{"compound": "zinc-blende CdSe", "space_group": "F-43m", "method": "r²SCAN+rVV10", "mass density [g/cm³]": 5.59, "formation energy with respect to competing phases [meV per atom]": -379, "energy of cohesion [eV/atom]": 2.73, "experiment": "density 5.7 g/cm³ (zincblende, 300 K); CdSe (P63mc): cohesive energy 484 kJ/mol (heats of formation)"}